Computed values

With HSEsol, we obtain for GaVO4 (I-4, #82) a theoretical band gap of 5.0 eV.